Computed values

When a Ga atom (bonded to 5 O; 3.54 Å from the defect) at interstitial H (charge -1; as H on metal; nearest metals Zn at 1.6 Å, In at 1.8 Å, Ga at 2.5 Å, Zn at 3.0 Å and In at 3.2 Å) in a-InGaZnO4 obtained at a quenching rate of 270 K ps⁻¹ is calculated with LAK on r²SCAN geometries (remark: such values missed their lab check; a learned potential made the glass; usually not the lowest form at this charge), the C_Q(⁷¹Ga) is -19.9 MHz.
We ran ωB97M(2)//PBE0-D3(BJ) on the gas-phase reaction SiH3(NSi2H6) → SiH3 + NSi2H6 (NSi2H6: disilylamido) (remark: not checked against measurements) and found that its BDE at 298 K is 463.2 kJ/mol.
We ran PBEsol ΔSCF on r²SCAN+rVV10 geometries on a C atom (in C5H8O2; bonded to O and 2 C) of reacted acetylacetone (enol) (inserted into a surface Ge-Si bond) on OH/H-terminated Si0.5Ge0.5(100) (OH on Si and H on Ge of each dimer, alternating sides along the row) (0.82 nm⁻² coverage) (remark: not checked against measurements; one random arrangement of the alloy; other products may be lower; less sure, as electrons probably drifted into a level that the hole pulls down) and found that its C 1s core-level binding energy shift ΔEB referenced to C bonded to O and 2 C in the free Hacac molecule (1.31, 1.38 and 1.49 Å from its heavy neighbors) is -2.20 eV.
We ran CCSD(T)//ωB97X-D3(BJ) on the gas-phase dissociative ionization e⁻ + RhClBr → RhCl⁺ + Br + 2 e⁻ (remark: not checked against measurements) and found that its 0 K thermochemical threshold energy is 11.59 eV.